Calculated properties

When Gd₆TeO₁₂ (space group #148) is calculated with HISS, the calculated Eg is 5.46 eV.

When MgZr₂Cu (space group #99) is calculated with DFT (PBEsol), the bulk modulus B0 is 77 GPa.